DFT results

SrMnHgGa2 (P4/mmm) / PBEsol+DMFT / max. long-lived d moment (PM state): 1.447 μ_B / largest instantaneous d-shell moment m_inst: 2.400 μ_B / quasiparticle mass renormalization: 3.308
Ti3O (R32) / PBEsol+DMFT / max. long-lived d moment (PM state): 0.118 μ_B / largest instantaneous d-shell moment m_inst: 1.622 μ_B / quasiparticle mass renormalization: 1.237
Sr2RhCoSi2 (P-4m2), +2.4% isotropic strain within the (001) plane / PBEsol+DMFT / max. long-lived d moment (PM state): 0.202 μ_B / largest instantaneous d-shell moment m_inst: 1.387 μ_B / quasiparticle mass renormalization: 1.121
TiWNbC3 (P3m1) / PBEsol+DMFT / max. long-lived d moment (PM state): 0.056 μ_B / largest instantaneous d-shell moment m_inst: 1.649 μ_B / quasiparticle mass renormalization: 1.040